First-principles data

Within r²SCAN, Al<sub>4</sub>GeS<sub>7</sub> (space group Pmn2<sub>1</sub>) is found to have a number of electrons in occupied 3p states per Al atom of 1.6, a number of electrons in occupied 4s states per Ge atom of 1.8, a band center ε_4s − E<sub>VBM</sub> of occupied Ge states of -6.05 eV, a number of electrons in occupied 4p states per Ge atom of 1.7, a number of electrons in occupied 3p states per S atom of 4.7 and a band center ε_3p − E<sub>VBM</sub> of occupied S states of -2.34 eV.
C14 Laves phase Li2Ca (space group P63/mmc) was studied in r²SCAN (remark: metallic, and in good metals electrons carry most of the heat), where its bulk-to-shear modulus ratio equals 1.91, its speed of longitudinal sound waves equals 5.04 km/s, its transverse speed of sound equals 2.80 km/s, its Debye-averaged speed of sound equals 3.12 km/s, its θ<sub>D</sub> equals 304 K and its minimum lattice contribution to the thermal conductivity equals 0.64 W/mK.
ordered Ba<sub>0.5</sub>Sr<sub>0.5</sub>AuGa (space group P-3m1) was studied in r²SCAN, where its plasma frequency equals 4.80 eV, its √⟨v_F²⟩ equals 5.48 ×10⁵ m/s, its ρ<sub>0λ</sub> product equals 13.7 ×10⁻¹⁶ Ω m², its minimum plasma frequency equals 3.30 eV, its Drude plasma energy (maximum over directions) equals 5.40 eV and its figure of merit ρλ along the optimal transport axis equals 11.1 ×10⁻¹⁶ Ω m².
TaFeRhPt (space group Pmmm) was studied in r²SCAN, where its magnitude of m<sub>s</sub>(Ta) with SOC equals 0.43 μ_B, its magnitude of m<sub>s</sub>(Fe) with SOC equals 2.61 μ_B and its net spin magnetisation including spin-orbit coupling equals 1.95 μB per formula unit.
Mg<sub>3</sub>TiPd<sub>2</sub> (space group Fd-3m) was studied in r²SCAN, where its electric field gradient V<sub>zz</sub> at Mg equals -1.52 ×10²¹ V/m², its (V<sub>xx</sub> − V<sub>yy</sub>)/V<sub>zz</sub> at the Mg site equals 0.70, its absolute value of eQV_zz/h at the magnesium nucleus equals 7.32 MHz, its highest nuclear quadrupole resonance frequency of magnesium equals 2.03 MHz, its electric field gradient V<sub>zz</sub> at Ti equals -4.04 ×10²¹ V/m² and its (V<sub>xx</sub> − V<sub>yy</sub>)/V<sub>zz</sub> at the Ti site equals 0.00.
Within r2SCAN + spin-orbit coupling, Y<sub>2</sub>Pd<sub>2</sub>O<sub>5</sub> (space group P4<sub>2</sub>/m) is found to have a spin splitting of the valence band of 0.00 meV, a valence-band spin-splitting constant of 0.00 eV Å, a conduction-band spin splitting of 0.00 meV and a conduction-band spin-splitting coefficient α of 0.00 eV Å.
Within r²SCAN, AgCm3SnS7 (space group P63) is found to have a calculated direct band gap of 1.99 eV.
Within r²SCAN, K<sub>4</sub>CuV<sub>5</sub>O<sub>15</sub>Cl (space group P4) is found to have a shear modulus of elasticity of 22.1 GPa, an E of 56.4 GPa, a Poisson's ratio ν of 0.28, a theoretical density of 2.91 g/cm^3, an inverse volume compressibility of 31.5 GPa and an A^U of 2.3.
La8Ir3PdAu4 (space group R-3m) was studied in r²SCAN, where its electronic density of states at the Fermi level N(E<sub>F</sub>) equals 0.55 per eV per atom.
Within r²SCAN, Sr<sub>2</sub>PtSi<sub>3</sub> (space group P6/mmm) is found to have a Sr-4d N(E<sub>F</sub>) per eV per Sr atom of 0.37, a Pt-5d N(E<sub>F</sub>) per eV per Pt atom of 0.23 and a Si-3p N(E<sub>F</sub>) per eV per Si atom of 0.42.
Within r²SCAN, Li2PbMgCl6 (space group R3) is found to have a formation energy relative to the convex hull of 42 meV atom⁻¹, a cohesive energy of the solid of 3.41 eV atom⁻¹, a theoretical density of 3.35 g/cm^3 and a ΔH<sub>f</sub> (incl. SOC) of -1.826 eV atom⁻¹.
Y2HfAl9 (space group P4/mmm) was studied in r²SCAN, where its average Bader volume of Y equals 15.5 Å³, its average Bader volume of Hf equals 17.4 Å³ and its average Bader volume of Al equals 19.0 Å³.
TlBe<sub>2</sub>F<sub>5</sub> (space group C2/c) was studied in r²SCAN, where its calculated band gap E<sub>g</sub> equals 5.1 eV.
CsAuUTe3 (space group Cmcm) was studied in r2SCAN+rVV10, where its electric field gradient V<sub>zz</sub> at Cs equals 4.09 ×10²¹ V/m², its (V<sub>xx</sub> − V<sub>yy</sub>)/V<sub>zz</sub> at the Cs site equals 0.37, its absolute value of eQV_zz/h at the cesium nucleus equals 0.340 MHz and its highest nuclear quadrupole resonance frequency of cesium equals 0.072 MHz.
Within r²SCAN, Ru<sub>2</sub>TiAl (space group P4/mmm) is found to have a cell volume per atom of 14 Å^3/atom.
Within HSE06, C6H11NO4 (space group C2) is found to have a calculated band gap E<sub>g</sub> of 6.4 eV.